* barium gold oxide (BaAuO2) [C2/m]: DFT-HSE06 calculated band gap 2.8 eV
* ScCu3 [Fm-3m]: DFT-r2SCAN calculated band gap 0.0 eV
* Tl2HSBr [P21/m]: DFT-PBEsol calculated band gap 1.5 eV
* calcium magnesium aluminum selenide (CaMg2Al2Se6) [P1]: B3PW91 calculated band gap 3.2 eV